At the transition-state theory on PBEsol with r²SCAN+rVV10's prefactor level, an isolated Au atom adsorbed at the B-type ledge of Ag(111) (triangular microfacet geometry) (remark: the same calculation in r2SCAN+rVV10 missed its lab check on barriers; only a scale, as the barrier is under 3 kT) shows a terrace diffusion hop rate per path at 100 °C of 8.3e+10 s⁻¹, a terrace diffusion hop rate per path at 250 °C of 1.8e+11 s⁻¹ and a terrace diffusion hop rate per path at 400 °C of 2.7e+11 s⁻¹.

At the transition-state theory on r²SCAN+rVV10 with PBEsol's prefactor level, one adsorbed Rh atom at an A-type step (square microfacet) of Rh(111) with an alternating Rh–Co step edge (remark: this method missed its lab check on barriers; the added element's arrangement is assumed) shows a terrace diffusion hop rate per path at 25 °C of 1.7e+10 s⁻¹ and a terrace diffusion hop rate per path at 100 °C of 4.5e+10 s⁻¹.

According to transition-state theory on RPBE with PBEsol's prefactor, a single Nb adatom at an A step (with a square microfacet) of Pd(111) (remark: the same calculation in r2SCAN+rVV10 missed its lab check on barriers; the adatom is metastable, as it's lower once it enters or rearranges the surface; the program warned about an electronic state; the slab's magnetism may be an artefact; the prefactor is assumed, and may be tenfold off; only a scale, as the barrier is under 3 kT) has a terrace diffusion hop rate per path at 250 °C of 4.3e+11 s⁻¹ and a terrace diffusion hop rate per path at 400 °C of 7.1e+11 s⁻¹.

At the transition-state theory on r²SCAN+rVV10 level, an isolated Sb atom adsorbed at the B-type ledge of Ir(111) (triangular microfacet geometry) (remark: this method missed its lab check on barriers; the program warned about an electronic state) shows a terrace diffusion hop rate per path at 25 °C of 4e+06 s⁻¹, a terrace diffusion hop rate per path at 100 °C of 5.7e+07 s⁻¹, a terrace diffusion hop rate per path at 250 °C of 1.2e+09 s⁻¹ and a terrace diffusion hop rate per path at 400 °C of 6.3e+09 s⁻¹.

At the transition-state theory on PBEsol with r²SCAN+rVV10's prefactor level, an isolated Mo atom adsorbed at the B-type ledge of Os(0001) (triangular microfacet geometry) (remark: the same calculation in r2SCAN+rVV10 missed its lab check on barriers) shows a terrace diffusion hop rate per path at 25 °C of 10 s⁻¹, a terrace diffusion hop rate per path at 100 °C of 2100 s⁻¹, a terrace diffusion hop rate per path at 250 °C of 910000 s⁻¹ and a terrace diffusion hop rate per path at 400 °C of 2.6e+07 s⁻¹.

At the transition-state theory on RPBE level, a single Ti adatom at a close-packed step of fcc Co(100) (remark: the same calculation in r2SCAN+rVV10 missed its lab check on barriers) shows a terrace diffusion hop rate per path at 25 °C of 1.7e+06 s⁻¹, a terrace diffusion hop rate per path at 100 °C of 2.9e+07 s⁻¹, a terrace diffusion hop rate per path at 250 °C of 7.4e+08 s⁻¹ and a terrace diffusion hop rate per path at 400 °C of 4.4e+09 s⁻¹.

According to transition-state theory on PBEsol with r²SCAN+rVV10's prefactor, one adsorbed Al atom at an A-type step (square microfacet) of Al(111) with an alternating Al–Cu step edge (remark: the same calculation in r2SCAN+rVV10 missed its lab check on barriers; the added element's arrangement is assumed; only a scale, as the barrier is under 3 kT) has a terrace diffusion hop rate per path at 100 °C of 2.4e+11 s⁻¹, a terrace diffusion hop rate per path at 250 °C of 5.1e+11 s⁻¹ and a terrace diffusion hop rate per path at 400 °C of 7.8e+11 s⁻¹.

At the transition-state theory on r²SCAN+rVV10 with PBEsol's prefactor level, a single adatom of Ru at a step of type A (square microfacet) on Ru(0001), its edge row having Ta in every third site (remark: this method missed its lab check on barriers; the slab's magnetism may be an artefact; the added element's arrangement is assumed) shows a terrace diffusion hop rate per path at 25 °C of 20000 s⁻¹, a terrace diffusion hop rate per path at 100 °C of 900000 s⁻¹ and a terrace diffusion hop rate per path at 250 °C of 6.9e+07 s⁻¹.